Q: What does HISS+SOC give for HgCdMg2Se4(010) in Cm, monoclinic (4.3 Å film)?
A: The ionization potential (IP) is 6.81 eV.